Within r²SCAN, La₂Ti₃O₉ (lanthanum titanium oxide) (C2/m) is found to have a bulk modulus of 201 GPa.
ZnCo₃O₇ (zinc cobalt oxide) (R3̄) was studied in r2SCAN+U, where its largest spin moment within a sphere equals 0.93 μB.
FrMgSbTe3 (P21/m) was studied in r2SCAN+rVV10, where its mean Bader charge (Fr) equals 0.78 e, its mean Bader charge (Mg) equals 1.59 e, its mean Bader charge (Sb) equals 0.68 e and its mean Bader charge (Te) equals -1.02 e.
Within r²SCAN, UGa3 (Pm-3m) is found to have a formation energy of -0.40 eV per atom. Experiment gives it a formation enthalpy of -102 kJ/mol (Cu3Au type, 298 K, dynamic differential calorimetry).